crystal  space group  case  method  remark  result
polar Pca2₁ Hf<sub>0.5</sub>Zr<sub>0.5</sub>O<sub>2</sub> containing Sr on 3.12% of cation sites together with compensating O-site vacancies on 1.56% of O sites  -  epitaxially strained to the (111) plane of the polar phase at -3% biaxial strain, in its own lowest-energy orientation, single Zr<sub>16</sub>Hf<sub>15</sub>SrO<sub>63</sub> SQS  DFT (r2SCAN)  not checked against measurements  shortest axis of the pseudocubic unit cell 5.022 Å; median of the three pseudocubic lattice parameters 5.045 Å; largest pseudocubic lattice parameter 5.209 Å
monoclinic zirconium oxide  P2<sub>1</sub>/c  interstitial N (N<sub>i</sub>), spin state with total moment 1 μB for defect charge 0 and 0 μB for defect charge -1, metastable form of the defect at charge 0  DD-r2SCAN  one charge is never the lowest (negative U); the host also self-traps holes; such values missed their lab check  emission linewidth at 0 K for hole capture by the -1 charge state 0.59 eV